Calculations on a nanosheet of tetragonal Ni5GaSe2 (I4/mmm) (2-layer) with MS0 yield a WF of 4.78 eV.
With r²SCAN, we obtain for tetragonal NiCuTe (P4/nmm) a cell volume per atom of 15.9 A^3/atom.
With AK13, we obtain for substitutional ruthenium on the germanium site in CaIrO3-type magnesium metagermanate (1-in-6 replacement) a total spin moment per cell of 1.998 μB.
Calculations on the (101) surface of Ti2Co (I4/mmm) (11.3 Å film) with DFT-LDA yield a WF of 3.38 eV.
Calculations on orthorhombic ScSn2Ge (Cmcm) with DFT-LDA (remark: doubtful: it includes the strain energy of another functional's geometry) yield a heat of formation of -0.32 eV per atom.
Calculations on tetragonal Ba2IrAgC (P4/mmm) with GGA-PBEsol yield a density of states within about 0.4 eV of the Fermi energy of 0.444 states/eV per atom.
With r²SCAN, we obtain for the neutral sulfur self-interstitial in monoclinic Rb2Zn2OS2 (C2/m) (28-atom supercell, referenced to the pure elements) a formation energy of 1.48 eV.
With HSE03, we obtain for the (100) surface of Ba2MnO4 (I4/mmm) (9.8 Å film) (remark: not the ground state) a calculated E_g of 0.00 eV.